First-principles data

r2SCAN predicts that ZnNb4S8 (P63mc) has a compression modulus of 52 GPa. r2SCAN predicts that La₂O₃ (lanthanum oxide) (R3̄m) has a compression modulus of 117 GPa. In the lab, La2O3 (A-type hexagonal, P-3m1) shows a bulk modulus of 113 GPa. r2SCAN+rVV10 gives As₃Ga₂In₂LiSe₂ (I4̄m2) a compression modulus of 52 GPa. r2SCAN+rVV10 predicts that Rh2InH2 (I4/mmm) has a compression modulus of 190 GPa. PBEsol gives CsPt50 (I4/m) a compression modulus of 266 GPa. r2SCAN+rVV10 gives TlZr4Te5 (P63/mmc) a compression modulus of 71 GPa. r2SCAN predicts that KN₂O₂ScZr₂ (R3̄m) has a compression modulus of 155 GPa. r2SCAN gives AsBe₂Ge₂P₃ (Pc) a compression modulus of 87 GPa. r2SCAN gives NaV2O5 (P-1) a compression modulus of 52 GPa. PBEsol gives Au₃CuNaSi₄Y₃ (P6₃/mmc) a compression modulus of 87 GPa. r2SCAN predicts that CoLaSi₃ (C2/m) has a compression modulus of 116 GPa. r2SCAN predicts that Cd₂GaGe₂InN₆ (I4̄2d) has a compression modulus of 165 GPa. PBEsol predicts that Si₃Ta₄V (I4/mcm) has a compression modulus of 225 GPa. r2SCAN predicts that Ru₂TaZn (Fm3̄m) has a compression modulus of 247 GPa. r2SCAN predicts that GeO₁₂Sr₄Ti₃ (R3̄m) has a compression modulus of 191 GPa. r2SCAN+U+rVV10 predicts that Co6O7 (R-3m) has a compression modulus of 124 GPa.